ωB97M-V/C-PCM//B3LYP-D4 run on the aqueous cleavage of the Si-N bond of SiH3-NHSiH3 (a cluster model of hydrogen-rich nitride or polysilazane) by HF with H3O⁺, 3 further explicit waters, etchant at 1 mol/L, its parts already together, associative path (remark: this method missed its lab check; the change with temperature is unreliable; ωB97M-V's Si-N barriers are far below those from measured etch rates) finished: log10 of the Eyring rate per bond in s⁻¹ (80 °C, 1 mol/L of preassociated etchant) = 8.5
PBE0-D3(BJ)/SMD//B3LYP-D4 run on the aqueous cleavage of the In-Sb bond of InCl2(H2O)-SbH2 (a cluster model of InSb) by HCl, 3 further explicit waters, etchant at 1 mol/L, its parts already together, a path on which the metal first binds the new group (remark: this method missed its lab check; the change with temperature is unreliable; the metal has fewer neighbors than in many solids, so may react far more easily than its film; the metal may hold too few waters; ωB97M-V's barriers on metals are below measured ones) finished: log10 of the Eyring rate per bond in s⁻¹ (80 °C, 1 mol/L of preassociated etchant) = 1.3
ωB97M-V/C-PCM//B3LYP-D4 run on Si-O bond breaking by H2SO4 in the water-solvated Si(CH3)(OH)2-OSiH3 cluster model of a low-permittivity organosilicate, associative reaction path, 1 M etchant as a preformed complex, 3 added explicit waters (remark: this method missed its lab check; the change with temperature is unreliable) finished: log10 of the Eyring rate per bond in s⁻¹ (80 °C, 1 mol/L of preassociated etchant) = 0.8, log10 of the Eyring rate per bond in s⁻¹ (160 °C, 1 mol/L of preassociated etchant) = 1.3
LC-ωPBE-D3(BJ)/SMD//B3LYP-D4 run on aqueous cleavage of the Ge-Ge bond of GeH2(GeH3)-GeH3 (a cluster model of germanium) by HO2⁻ (keeping its O-O bond), 3 extra explicit H2O, [etchant] = 1 M, direct route, no adduct (remark: this method missed its lab check; the change with temperature is unreliable; ωB97M-V's barriers for Ge and SiGe are far above those from measured etch rates) finished: log10 of the Eyring rate per bond in s⁻¹ (80 °C, 1 mol/L of etchant) = -5.6
ωB97M-V/C-PCM//B3LYP-D4 run on F⁻-induced Si–N bond scission in Si(OH)3-NHSiH3 (a cluster representing silicon nitride) in water, with 3 extra explicit water molecules and 1 M etchant, via an associative route (remark: this method missed its lab check; the change with temperature is unreliable; ωB97M-V's Si-N barriers are far below those from measured etch rates) finished: log10 of the Eyring rate per bond in s⁻¹ (80 °C, 1 mol/L of etchant) = 2.0
r2SCAN-D4/SMD//B3LYP-D4 run on B–F bond cleavage in [BF3–F]⁻ via acid hydrolysis with aqueous H3O⁺, 3 extra explicit H2O, [etchant] = 1 M, direct route, no adduct (remark: this method missed its lab check; the change with temperature is unreliable) finished: log10 of the Eyring rate per bond in s⁻¹ (80 °C, 1 mol/L of etchant) = -5.4, log10 of the Eyring rate per bond in s⁻¹ (160 °C, 1 mol/L of etchant) = -3.3
ωB97M-V/C-PCM//B3LYP-D4 run on the aqueous cleavage of the Si-N bond of Si(NH2)3-NH2 (a cluster model of silicon nitride) by water (helped by NH3), 3 further explicit waters, etchant at 1 mol/L, associative path (remark: this method missed its lab check; the change with temperature is unreliable; ωB97M-V's Si-N barriers are far below those from measured etch rates) finished: log10 of the Eyring rate per bond in s⁻¹ (80 °C, 1 mol/L of etchant) = -0.4
ωB97M-V/C-PCM//B3LYP-D4 run on aqueous-phase rupture of the Si–O linkage by HF in hafnium silicate modeled as the cluster Si(OH)3-OHf(OH)3, with 3 extra explicit water molecules and 1 M etchant, via an associative route (remark: this method missed its lab check; the change with temperature is unreliable; the metal has fewer neighbors than in many solids, so may react far more easily than its film; the metal may hold too few waters; forms with a further bridge, which can be much lower, were left out) finished: log10 of the Eyring rate per bond in s⁻¹ (80 °C, 1 mol/L of etchant) = 4.3